DFT results

## HgIn₄As₄Se (space group R3m), temperature: 300, mass of: Hg, mass: 112.4
Boltzmann equation in r2SCAN+rVV10, with Hg's mass set to 112.4 results
average phonon linewidth-to-frequency ratio at room temperature from the r2SCAN Boltzmann transport equation with the mass of one element modified: 3.02 %
coherence fraction κC/(κP + κC) at room temperature from r2SCAN BTE calculations with one element's mass modified: 3.97 %
relative weight of four-phonon processes in the scattering of heat-conducting phonons at room temperature after changing the mass of one atomic species (r2SCAN Boltzmann transport): 33.7 %
mean free path above which phonons carry half of the heat at room temperature (Boltzmann transport equation, r²SCAN, altered mass for one element): 27.5 nm

## ZnSb2 (space group I4122), temperature: 300, mass of: Zn, mass: 112.4
Boltzmann equation in r2SCAN+rVV10, with Zn's mass set to 112.4 results
average phonon linewidth-to-frequency ratio at room temperature from the r2SCAN Boltzmann transport equation with the mass of one element modified: 3.70 %
coherence fraction κC/(κP + κC) at room temperature from r2SCAN BTE calculations with one element's mass modified: 4.79 %
relative weight of four-phonon processes in the scattering of heat-conducting phonons at room temperature after changing the mass of one atomic species (r2SCAN Boltzmann transport): 10.4 %
mean free path above which phonons carry half of the heat at room temperature (Boltzmann transport equation, r²SCAN, altered mass for one element): 43.8 nm

## Hg2Sn2Sb3P (space group C2), temperature: 300, mass of: Hg, mass: 112.4
Boltzmann equation in r2SCAN+rVV10, with Hg's mass set to 112.4 results
average phonon linewidth-to-frequency ratio at room temperature from the r2SCAN Boltzmann transport equation with the mass of one element modified: 3.80 %
coherence fraction κC/(κP + κC) at room temperature from r2SCAN BTE calculations with one element's mass modified: 8.32 %
relative weight of four-phonon processes in the scattering of heat-conducting phonons at room temperature after changing the mass of one atomic species (r2SCAN Boltzmann transport): 29.9 %
mean free path above which phonons carry half of the heat at room temperature (Boltzmann transport equation, r²SCAN, altered mass for one element): 9.7 nm

## Hg₃CdTe₄ (space group P-43m), temperature: 300, mass of: Cd, mass: 200.6
Boltzmann equation in r2SCAN+rVV10, with Cd's mass set to 200.6 results
average phonon linewidth-to-frequency ratio at room temperature from the r2SCAN Boltzmann transport equation with the mass of one element modified: 5.96 %
coherence fraction κC/(κP + κC) at room temperature from r2SCAN BTE calculations with one element's mass modified: 12.08 %
relative weight of four-phonon processes in the scattering of heat-conducting phonons at room temperature after changing the mass of one atomic species (r2SCAN Boltzmann transport): 56.6 %
mean free path above which phonons carry half of the heat at room temperature (Boltzmann transport equation, r²SCAN, altered mass for one element): 6.6 nm

## UWO₅ (space group P222₁), temperature: 300, mass of: W, mass: 48.0
Boltzmann equation in r2SCAN, with W's mass set to 48 results
average phonon linewidth-to-frequency ratio at room temperature from the r2SCAN Boltzmann transport equation with the mass of one element modified: 1.68 %
coherence fraction κC/(κP + κC) at room temperature from r2SCAN BTE calculations with one element's mass modified: 4.03 %
relative weight of four-phonon processes in the scattering of heat-conducting phonons at room temperature after changing the mass of one atomic species (r2SCAN Boltzmann transport): 8.5 %
mean free path above which phonons carry half of the heat at room temperature (Boltzmann transport equation, r²SCAN, altered mass for one element): 23.3 nm

## CrP₂O₇ (space group P2₁), temperature: 300, mass of: Cr, mass: 200.0
Boltzmann equation in r2SCAN, with Cr's mass set to 200 results
average phonon linewidth-to-frequency ratio at room temperature from the r2SCAN Boltzmann transport equation with the mass of one element modified: 1.63 %
coherence fraction κC/(κP + κC) at room temperature from r2SCAN BTE calculations with one element's mass modified: 5.29 %
relative weight of four-phonon processes in the scattering of heat-conducting phonons at room temperature after changing the mass of one atomic species (r2SCAN Boltzmann transport): 18.2 %
mean free path above which phonons carry half of the heat at room temperature (Boltzmann transport equation, r²SCAN, altered mass for one element): 32.6 nm

## CrSI (space group Pmmn), temperature: 300, mass of: I, mass: 35.5
Boltzmann equation in r2SCAN+rVV10, with I's mass set to 35.5 results
average phonon linewidth-to-frequency ratio at room temperature from the r2SCAN Boltzmann transport equation with the mass of one element modified: 0.68 %
coherence fraction κC/(κP + κC) at room temperature from r2SCAN BTE calculations with one element's mass modified: 0.39 %
relative weight of four-phonon processes in the scattering of heat-conducting phonons at room temperature after changing the mass of one atomic species (r2SCAN Boltzmann transport): 10.5 %
mean free path above which phonons carry half of the heat at room temperature (Boltzmann transport equation, r²SCAN, altered mass for one element): 45.5 nm

## orthorhombic LaFeO₃, temperature: 300, grain: 20, mass of: Fe, mass: 27.0
Boltzmann equation in r2SCAN, with Fe's mass set to 27 results
average phonon linewidth-to-frequency ratio at room temperature from the r2SCAN Boltzmann transport equation with the mass of one element modified: 3.34 %
coherence fraction κC/(κP + κC) at room temperature from r2SCAN BTE calculations with one element's mass modified: 15.79 %
relative weight of four-phonon processes in the scattering of heat-conducting phonons at room temperature after changing the mass of one atomic species (r2SCAN Boltzmann transport): 7.0 %
mean free path above which phonons carry half of the heat at room temperature (Boltzmann transport equation, r²SCAN, altered mass for one element): 38.4 nm